Computed values

r2SCAN+rVV10 run on Cu1 P1 Rb1 S4 [I4/mcm, tetragonal] finished: elastic stiffness constant C11 = 26.6 GPa, elastic stiffness constant C12 = 5.0 GPa, elastic stiffness constant C13 = 6.4 GPa, elastic stiffness constant C33 = 102 GPa, elastic stiffness constant C44 = 2.9 GPa, elastic stiffness constant C66 = 3.9 GPa
DFT-r2SCAN run on β-LiUO2(AsO4) finished: elastic stiffness constant C45 = -5.0 GPa, elastic stiffness constant C46 = -0.1 GPa, elastic stiffness constant C56 = -1.7 GPa
r2SCAN+U run on NaTiSi2O6 [P-1] finished: elastic stiffness constant C24 = 16.1 GPa, elastic stiffness constant C25 = 0.3 GPa, elastic stiffness constant C26 = -1.3 GPa, elastic stiffness constant C34 = -7.8 GPa, elastic stiffness constant C35 = 2.8 GPa, elastic stiffness constant C36 = -2.0 GPa
DFT-r2SCAN run on Ag1 F5 Ir1 [C2/c, monoclinic] finished: elastic stiffness constant C44 = 11.5 GPa, elastic stiffness constant C55 = 26.9 GPa, elastic stiffness constant C66 = 7.1 GPa, elastic stiffness constant C15 = 0.5 GPa, elastic stiffness constant C25 = -3.6 GPa, elastic stiffness constant C35 = 5.6 GPa
DFT-r2SCAN run on Cu1 Na1 S3 Zr1 [Cmcm, orthorhombic] finished: elastic stiffness constant C11 = 142 GPa, elastic stiffness constant C12 = 18.8 GPa, elastic stiffness constant C13 = 20.3 GPa, elastic stiffness constant C22 = 57.1 GPa, elastic stiffness constant C23 = 18.2 GPa, elastic stiffness constant C33 = 152 GPa
DFT-r2SCAN run on Pd1 Pt1 Sc1 Zn1 [F-43m, cubic] (remark: elastically unstable) finished: elastic stiffness constant C11 = 140 GPa, elastic stiffness constant C12 = 155 GPa, elastic stiffness constant C44 = 61.5 GPa
DFT-r2SCAN run on Ca3 In12 Zn1 [P4/mmm, tetragonal] finished: elastic stiffness constant C11 = 59.3 GPa, elastic stiffness constant C12 = 36.7 GPa, elastic stiffness constant C13 = 31.9 GPa, elastic stiffness constant C33 = 59.7 GPa, elastic stiffness constant C44 = 15.5 GPa, elastic stiffness constant C66 = 23.6 GPa
DFT-r2SCAN run on Al4 Pt1 Sr1 [Cmcm, orthorhombic] finished: elastic stiffness constant C11 = 169 GPa, elastic stiffness constant C12 = 28.9 GPa, elastic stiffness constant C13 = 63.3 GPa, elastic stiffness constant C22 = 138 GPa, elastic stiffness constant C23 = 35.9 GPa, elastic stiffness constant C33 = 121 GPa